Simulation summary

When a C atom (in C6H17HfN2O2; bonded to 2 H, N and C; one of 2 alike) of the adsorbed product of the step O-Hf(NEtMe)3* + H2O2 → O-Hf(NEtMe)2(OOH)* + HNEtMe (earlier: Hf(NEtMe)4 binds at O-H and loses NEtMe as HNEtMe) on SiO2(101) (α-cristobalite, single SiOH: 4.9 nm⁻²) (0.61 nm⁻² coverage) is calculated with r2SCAN ΔSCF on r2SCAN+rVV10 geometries (remark: its lab check passed, but had no case like this; the product may have lower forms), the binding energy Eb of the carbon 1s level with respect to the vacuum level of the surface without adsorbates (calibrated to one measured line) is 290.62 eV.